DFT results

monoclinic vaterite (calcium carbonate) (space group #15) by r²SCAN => formation energy -2.4 eV per atom [experiment: CaCO3 (trigonal, R-3c): formation enthalpy -1207 kJ/mol]
BaNb2O6 (space group P4), (100) surface by r²SCAN => surface energy 1.2 J/m²
Y$_{2}$ScTiGe$_{2}$ (space group #63) by r²SCAN => net magnetic moment 0.5 μB per atom
sodium hafnate (space group #12) by r²SCAN+rVV10 => density 6.25 g/cm³, energy above competing phases -101 meV/atom, cohesive energy 5.80 eV/atom
HfTa3C3Bi2 (space group P3m1) by r²SCAN+rVV10 => formation energy -0.6 eV per atom
ScMoGe(102) surface (space group #62) by r²SCAN => surface energy 2.1 J/m²
W42Tc6Si11 (space group Pm) by r²SCAN => bulk modulus 291 GPa
monoclinic LaTaO4 (space group P21/c), (100) surface by r²SCAN => surface energy 0.8 J/m²